| compound | space group | system | functional | remark | result |
|---|---|---|---|---|---|
| second intermediate in the aqueous cleavage of the Ge-O bond of Ge(OH)3-OSiH3 (a cluster model of SiGe's oxide) by HF | - | 3 further explicit waters, etchant at 1 mol/L, associative path; at this point: adduct | ωB97M-V/SMD//B3LYP-D4 | - | Wiberg bond order between the central Ge and the leaving O 0.39; central Ge atomic charge (IAO) 1.78 e; q_IAO(leaving O) -0.85 e; bond order (Wiberg) of the new Ge–F linkage 0.51 |
| TaPt2 | Cmcm, #63 | r²SCAN geometry, cell setting with c < b < a | LAK | - | resistivity–mean free path product for transport along a, constant-λ approximation 19.9 ×10⁻¹⁶ Ω m²; (ρ₀λ)_b, constant mean free path 16.0 ×10⁻¹⁶ Ω m²; ρ₀λ product along c (constant mean free path approximation) 13.6 ×10⁻¹⁶ Ω m²; resistivity scaling figure of merit ρλ (constant-λ approximation, from orientation-averaged σ) 16.1 ×10⁻¹⁶ Ω m² |
| a single Ir adatom at a close-packed step of W(110) | - | - | r2SCAN+rVV10 | this method missed its lab check on barriers; the slab's magnetism may be an artefact | upper-terrace diffusion barrier (hopping) 1.004 eV; hop barrier for an adatom attached at the step's foot, moving along the step 0.747 eV; descent saddle-point energy for the hop mechanism, relative to the upper-edge adsorption site 1.280 eV; EES (hopping), descent saddle relative to terrace saddle 0.541 eV |
| gaseous InMe2(nPr) | - | name: dimethyl(propyl)indium | ωB97M-V//ωB97X-D3(BJ) | not checked against measurements | vertical IP 8.59 eV; adiabatic ionization energy (AIE) 7.56 eV; adiabatic electron affinity Eea 0.24 eV; vertical detachment energy (VDE) of the anion 0.97 eV |